{"compound": "YRe2GeC", "space_group": "Cmcm", "method": "r2SCAN+rVV10", "remark": "doubtful: it includes the strain energy of another functional's geometry", "heat of formation [eV per atom]": -0.37}
{"compound": "cubic TaMn₂Al", "space_group": "Fm3̄m", "method": "DFT-PBEsol", "heat of formation [eV per atom]": -0.31}
{"compound": "monoclinic HfZrP₂Cl₂", "space_group": "Pm", "system": "isolated sheet, 1 ML", "method": "DFT-PBE", "remark": "doubtful: it includes the strain energy of another functional's geometry", "heat of formation [eV per atom]": -1.18}
{"compound": "orthorhombic Ta₂NbSi₆", "space_group": "C222", "method": "DFT-PBEsol", "remark": "doubtful: it includes the strain energy of another functional's geometry", "heat of formation [eV per atom]": -0.62}
{"compound": "monoclinic AlIn₂Ga₃P₆", "space_group": "Cm", "method": "r2SCAN+rVV10", "remark": "doubtful: it includes the strain energy of another functional's geometry", "heat of formation [eV per atom]": -0.46}
{"compound": "Cs12BiSb3", "space_group": "Pm-3m", "method": "PET-OMAD-S+D3(BJ) (machine-learned potential)", "heat of formation [eV per atom]": -0.48}
{"compound": "tetragonal HfZr₂SnO₈", "space_group": "I4̄", "method": "PW91", "remark": "doubtful: it includes the strain energy of another functional's geometry", "heat of formation [eV per atom]": -3.05}
{"compound": "rhombohedral Sc₃InGaN₅", "space_group": "R3m", "method": "DFT (LDA)", "heat of formation [eV per atom]": -1.40}
{"compound": "monoclinic ordered Sn₀.₂₅Ge₀.₁₂₅Si₀.₆₂₅", "space_group": "Cm", "method": "DFT-r2SCAN", "remark": "doubtful: it includes the strain energy of another functional's geometry", "heat of formation [eV per atom]": 0.13}
{"compound": "monoclinic HgSb₄", "space_group": "P2₁/c", "method": "PET-OMAD-S (machine-learned potential)", "heat of formation [eV per atom]": 0.09}
{"compound": "monoclinic Hf₂TiN₂", "space_group": "P2/m", "method": "LAK", "remark": "doubtful: it includes the strain energy of another functional's geometry", "heat of formation [eV per atom]": -1.54}
{"compound": "tetragonal ordered InSb₀.₂₅As₀.₇₅", "space_group": "I4̄2m", "method": "DFT-PBEsol", "heat of formation [eV per atom]": 0.01}
{"compound": "tetragonal Hf₂PtCu", "space_group": "P4/mmm", "method": "RPBE", "remark": "doubtful: it includes the strain energy of another functional's geometry", "heat of formation [eV per atom]": -0.56}
{"compound": "monoclinic NbW₃S₈", "space_group": "Pm", "method": "PET-OMAD-S (machine-learned potential)", "remark": "doubtful: it includes the strain energy of another functional's geometry", "heat of formation [eV per atom]": -0.77}
{"compound": "monoclinic PdTiMoS₆", "space_group": "Cm", "system": "isolated sheet, 1 ML", "method": "SevenNet-0 (machine-learned potential)", "remark": "doubtful: it includes the strain energy of another functional's geometry", "heat of formation [eV per atom]": -0.69}
{"compound": "orthorhombic ordered Ga₀.₆Al₀.₄Sb", "space_group": "Imm2", "method": "DFT-PBE", "heat of formation [eV per atom]": -0.16}